Q: What does r²SCAN+rVV10 give for a C atom (in C2H4Ga; bonded to 2 H, C and Ga; one of 2 alike) of the adsorbed product of the step O-GaEt2* → O-Ga(CH2CH2)* + C2H6 (earlier: GaEt3 binds at O-H and loses Et as C2H6) on α-cristobalite SiO2(101) with 4.9 single silanols per nm² (coverage 0.61 per nm²) (remark: the product may have lower forms)?
A: The carbon–hydrogen bond length is 1.09 Å, the bond length d(C-C) is 1.60 Å, the carbon–gallium bond length is 1.97 Å and the height relative to the topmost heavy atom of the surface before adsorption is 2.0 Å.